DFT results

formula; space group; functional; mean distance from Au to its 3 nearest neighbours [Å]; mean distance from Ag to its 3 nearest neighbours [Å]
Y₂AgAuTi₄O₁₂; No. 6; PBEsol; 2.231; 2.264